With r2SCAN, we obtain for Mn substituting for Sc at the Σ3 (112)[1-10] symmetric tilt grain boundary in L12 Al3Sc (substituting for Sc 3.5 Å from the boundary plane, one solute atom per 1.64 nm²) (remark: not checked against measurements) a ΔE_seg from a substitutional site in bulk Al3Sc (negative = attractive) of -0.24 eV.